First-principles data

According to HSE06, tetragonal ordered TiIn₀.₅Ga₀.₅(1 1 0) (P4/mmm) (6.1 Å thick) (remark: doubtful: it includes the strain energy of another functional's geometry) has a surface energy of 1.59 J/m².

According to r2SCAN, tetragonal Zr₂Ni₂GaSb(1 1 0) (I4̄2d) (6.3 Å thick) has a surface energy of 1.96 J/m².

At the rMS-RPBEl level, the (10-10) surface of YZrP2 (R-3m) (8.8 Å film) (remark: doubtful: it includes the strain energy of another functional's geometry) shows a surface energy of 1.74 J/m².

According to PET-OMAD-S (machine-learned potential), tetragonal MgTi₂Mo(1 1 0) (P4/mmm) (6.8 Å thick) has a surface energy of 1.73 J/m².

According to r2SCAN, the (010) surface of Hf3BSe3 (P21/m) (7.1 Å film) has a surface energy of 1.52 J/m².

At the LDA level, trigonal Zn₆S₅Se(101̄0) (P31m) (11.4 Å thick) (remark: doubtful: it includes the strain energy of another functional's geometry) shows a surface energy of 0.57 J/m².

At the HSE06 level, orthorhombic KAu₃Sn₃(1 0 0) (Pmmn) (9.3 Å thick) (remark: doubtful: it includes the strain energy of another functional's geometry) shows a surface energy of 0.46 J/m².

According to HSE06, monoclinic ordered In₀.₂Ga₀.₈As(0 1 0) (Cm) (6.1 Å thick) has a surface energy of 0.66 J/m².

According to WC, rhombohedral YScCS(112̄0) (R3m) (3.6 Å thick) (remark: doubtful: it includes the strain energy of another functional's geometry) has a surface energy of 1.39 J/m².

According to HSE06, tetragonal Sr₄Ag(0 0 1) (I4/m) (8.1 Å thick) (remark: doubtful: it includes the strain energy of another functional's geometry) has a surface energy of 0.43 J/m².

At the LDA level, the (001) surface of LiUN2 (I41/amd) (5.5 Å film) (remark: doubtful: it includes the strain energy of another functional's geometry) shows a surface energy of 0.97 J/m².

According to PET-OMAD-S (machine-learned potential), monoclinic Hf₂Te₃(1 0 0) (P2₁/m) (13.9 Å thick) has a surface energy of 0.68 J/m².